First-principles data

Compound & Space group & Case & Theory & Remark & Result \\
\hline
Au$_5$In$_2$ & C2/c & - & AM05 & doubtful: it includes the strain energy of another functional's geometry & E$_f$ -0.16 eV atom⁻¹ \\
IrRhGe4 & I41/amd & (010) surface, 8.3 Å film & r2SCAN & - & near-Fermi-level density of states (DOS, window half-width ≈ 0.2 eV) 0.480 states/eV per atom \\